Computed values

compound & space group & case & theory & remark & result \\
\hline
GaSb & F-43m & in tension along [100], other stresses relaxed & r²SCAN & on a k-mesh that may miss the band edges & calculated bandgap under a tensile strain of 27.5% 0.00 eV; calculated bandgap under a tensile strain of 30% 0.00 eV; calculated bandgap under a tensile strain of 32.5% 0.00 eV \\
indium arsenide (InAs) & F-43m & under uniaxial tension along [221], all other stress components relaxed & r²SCAN & on a coarse k-mesh that may miss the band edges & band gap at the r2SCAN maximum stress 0.00 eV \\